When ScGaO3 (C2/m) is calculated with MACE-MPA-0 (machine-learned potential), the atomic volume is 11 Å3/atom.

When intermetallic Fe2Ni (C2/m, no. 12) (+1% biaxial strain in the (001) plane) is calculated with DFT-PBE, the electronic DOS in a window of about ±0.2 eV centered on the Fermi energy is 0.776 states/eV per atom, the spin polarization near E_F is -49.01 % and the maximum atom-resolved spin moment is 2.638 μ_B.

We ran DFT-PBEsol on Na5Cl4Br (R-3m) (-1.5% biaxial strain in the (0001) plane) and found that its lowest optical phonon frequency at Γ (imaginary shown as negative) is 46.92 cm⁻¹, its direction-averaged optical dielectric constant is 2.669, its long-wavelength refractive index n_∞ averaged over polarisation directions is 1.634 and its linear birefringence (e-ray index minus o-ray index) is -0.004.

When SnZnO2 (tin zinc oxide) (P3m1, no. 156) is calculated with DFT-PBEsol, the atomic volume is 15 Å3/atom.

We ran DFT-PBE on MgFeO2 (magnesium iron oxide) (Pmmm, no. 47) (remark: doubtful) and found that its electronic DOS in a window of about ±0.4 eV centered on the Fermi energy is 0.621 states/eV per atom.

When CuAu-I-type PtMn is calculated with LAK, the net magnetic moment μ is 0.0 μB per atom.

When Li9Ge4 (lithium germanide) (P63/mmc, no. 194) is calculated with PET-MAD-S 1.6 (machine-learned potential) (remark: without LO-TO splitting), the highest-frequency Γ mode without LO–TO splitting is 422 cm⁻¹.

We ran DFT-r2SCAN on VSi3C4 (P3m1) (on the lattice of ZrSi3C4) (remark: doubtful) and found that its electronic DOS in a window of about ±0.2 eV centered on the Fermi energy is 0.144 states/eV per atom and its spin polarization near E_F is 90.05 %.

When K2TaNbO6 (potassium tantalum niobium oxide) (P4/mmm, no. 123) is calculated with DFT (LDA) (remark: doubtful: it includes the strain energy of another functional's geometry), the E_f is -3.1 eV per atom.

We ran WC+SOC on GeTe (Fm-3m, no. 225) (on the lattice of MnTe) (remark: doubtful) and found that its electronic DOS in a window of about ±0.2 eV centered on the Fermi energy is 0.168 states/eV per atom.

We ran PBE+D3(BJ) on MoSSe (P-6m2, no. 187) (+1.5% biaxial strain in the (0001) plane) and found that its out-of-plane strain ε_⊥ for the (0001) orientation is -0.545 %.

When InBPSb (R3m, no. 160) is calculated with DFT-PBEsol, the theoretical direct band gap is 0.632 eV.